DFT results

When the etch step Br2(g) → 2 Br (each on 1 Ge) (Br2 breaking its Br-Br bond) on p(2×2) buckled-dimer reconstruction of clean Ge(100) (supercell cross-section 1.28 nm²) is calculated with rev-vdW-DF2//r2SCAN+rVV10 (remark: not checked against measurements), the ΔE of the same dissociation, separated reactants to lowest-energy product found, bonding not necessarily as in the equation is -3.60 eV.

When the etch step *HfBr + HBr(g) → *HfBr-Br + H (on 1 O) (HBr splitting its H-Br bond; once the site has reacted with 1 HBr) on pristine amorphous HfO2 surface (1.19 nm^2 surface supercell) is calculated with rev-vdW-DF2//r2SCAN+rVV10 (remark: not checked against measurements; one patch of a glass that a learned potential made; other bonds change too), the ΔE of the same dissociation (separated reactants → most stable product found, not necessarily bonded as written) is -0.38 eV.